HSE run on BiOSbSe2 (No. 36) (remark: doubtful: it includes the strain energy of another functional's geometry) finished: ΔE_mix vs. Cmc21 Bi2OSe2 and Cmc21 Sb2OSe2 = 17.37 meV per atom